{"formula": "cubic Si₁₉C₄", "sg": "I4̄3m", "xc": "HSE06", "theoretical band gap Eg [eV]": 0.00}
{"formula": "CuCd2AlTe4", "sg": "I-42m", "xc": "r²SCAN+rVV10", "cell volume per atom [A^3/atom]": 30.6}
{"formula": "triclinic TlCu₃In₆SiTe₁₃(010) surface", "sg": "P1", "xc": "r²SCAN+rVV10", "remark": "may be polar", "surface energy σ [J/m^2]": 0.50}
{"formula": "rhombohedral Mg₃H₂O₂", "sg": "R3̄m", "xc": "r²SCAN+rVV10", "formation energy [eV per atom]": -1.81}
{"formula": "orthorhombic GaAl₆", "sg": "Pbcm", "xc": "r2SCAN", "magnetic moment [μB per atom]": 0.00}
{"formula": "Y4Tc6RuRh", "sg": "P-3m1", "xc": "r2SCAN", "shear modulus of elasticity [GPa]": 49, "Young's modulus [GPa]": 133}
{"formula": "luzonite Ga3AlAs4", "sg": "P-43m", "case": "(310) surface", "xc": "r2SCAN", "surface energy σ [J/m^2]": 0.94}
{"formula": "rhombohedral MgNiO₂", "sg": "R3̄m", "case": "temperature: 300, mass of: Mg, mass: 58.7", "xc": "Boltzmann equation in the hybrid HSE06, with Mg's mass set to 58.7", "remark": "without scattering by spins", "lattice thermal conductivity along the b axis at 300 K from the Boltzmann transport equation in HSE06 with the atomic mass of one element changed [W m-1 K-1]": 24.15, "κ_lat,c (300 K, BTE, HSE06, mass substitution on one element) [W m-1 K-1]": 24.96}
{"formula": "tetragonal Mg₅Bi₂Sb₈", "sg": "I4₁22", "case": "temperature: 900, bands: hse06, doping: 19", "xc": "Boltzmann transport at a constant relaxation time (r²SCAN's bands fitted to HSE06's, with spin-orbit coupling)", "thermopower at 900 K for 10¹⁹ cm⁻³ hole doping within the constant scattering time approximation [μV/K]": 480, "m*_cond (10¹⁹ holes/cm³, 900 K) [m0]": 0.87, "hole Fermi-surface complexity factor (carrier density 10¹⁹ cm⁻³, T = 900 K)": 2.1, "(S²σ)_max for hole doping (CRTA, τ = 10 fs, T = 900 K) [μW/(cm K²)]": 33.4, "maximum p-type power factor along the best axis at 900 K (τ = 10 fs) [μW/(cm K²)]": 40.4, "ratio of the maximum p-type power factor along the best axis to the worst-axis power factor at the same carrier concentration and 900 K": 2.1}
{"formula": "cubic Y₃InN(211) surface", "sg": "Pm3̄m", "xc": "r2SCAN", "WF [eV]": 2.86}
{"formula": "Ga4Si3P4N12", "sg": "P-43n", "xc": "HSE06", "theoretical min. direct gap [eV]": 5.65}
{"formula": "tetragonal LiCu₂VSe₄", "sg": "P4̄2m", "xc": "r2SCAN", "ε_elec from r2SCAN": 5.93}
{"formula": "cubic LuRh₂In", "sg": "Fm3̄m", "case": "spin-orbit: if heavy", "xc": "Ziman's formula (on r²SCAN's electron-phonon coupling, with PBEsol's spin-orbit correction)", "phonon-limited TCR at 300 K (r2SCAN, including any SOC correction) [% per K]": 0.354}
{"formula": "orthorhombic Cs₃NbTe₄", "sg": "Pnma", "case": "temperature: 300", "xc": "r²SCAN+rVV10", "max. principal κL (300 K, BTE, r2SCAN) [W m-1 K-1]": 0.19, "average LTC at 300 K excluding isotope scattering, from r2SCAN Boltzmann transport calculations [W m-1 K-1]": 0.18, "Γ_4ph/Γ_total of heat-carrying phonons at 300 K (r2SCAN, BTE) [%]": 22.2, "thermal-conductivity-weighted median phonon mean free path at 300 K from r2SCAN BTE calculations [nm]": 2.9, "κph,a (300 K, r2SCAN BTE) [W m-1 K-1]": 0.17, "lattice contribution to the thermal conductivity along b at 300 K (Boltzmann transport, r2SCAN meta-GGA) [W m-1 K-1]": 0.19}
{"formula": "tetragonal NaBaCdGaS₄", "sg": "I4̄", "xc": "r²SCAN, of the electrons alone, at long wavelengths", "n_max − n_min": 0.092, "refractive index": 2.189}
{"formula": "orthorhombic Rb₂BaGeTe₄", "sg": "P2₁2₁2₁", "xc": "r²SCAN+rVV10", "bulk modulus B0 [GPa]": 19}
{"formula": "tetragonal LuScNi₄B₄C₂(112) surface", "sg": "P4/mmm", "case": "without spin polarization", "xc": "r2SCAN", "WF [eV]": 4.33}
{"formula": "CaBi2", "sg": "Cmmm", "xc": "r²SCAN+rVV10", "volumetric mass density [g/cm³]": 8.25, "signed distance to the hull of all other phases (positive above) [meV per atom]": 22, "energy of cohesion [eV per atom]": 3.04, "DOS at EF [per eV per atom]": 0.34}
{"formula": "monoclinic Na₂PbNiO₄", "sg": "P2/c", "xc": "r²SCAN+U", "theoretical min. direct gap [eV]": 1.43}
{"formula": "Be15AlC8", "sg": "F-43m", "xc": "r2SCAN", "bulk modulus B0 [GPa]": 201}
{"formula": "monoclinic AgGeTaO₅", "sg": "C2/c", "xc": "r2SCAN", "bulk modulus B0 [GPa]": 101}
{"formula": "CrB-type NbB", "sg": "Cmcm", "case": "spin-orbit: if heavy", "xc": "r2SCAN", "phonon-limited resistivity at 300 K along the most conductive direction (r2SCAN, with any spin-orbit correction) [μΩ-cm]": 8.37, "maximum-to-minimum directional resistivity ratio from r2SCAN with any spin-orbit coupling correction": 1.53, "phonon contribution to the electrical resistivity at 77 K (Ziman formula) [μΩ-cm]": 0.62, "phonon-limited TCR at 300 K (r2SCAN, including any SOC correction) [% per K]": 0.455, "Drude momentum relaxation time of electrons at 300 K in r2SCAN, with any spin-orbit coupling correction included [fs]": 21.0, "ωp (r2SCAN + SOC correction, if any) [eV]": 4.90}
{"formula": "triclinic Sn₁₇Ge₂", "sg": "P1", "xc": "r2SCAN", "cell volume per atom [A^3/atom]": 33.8}
{"formula": "tetragonal ZnMnS₂", "sg": "P4̄m2", "xc": "HSE06", "theoretical min. direct gap [eV]": 3.46, "volumetric mass density [g/cm³]": 3.64, "signed distance to the hull of all other phases (positive above) [meV per atom]": 10}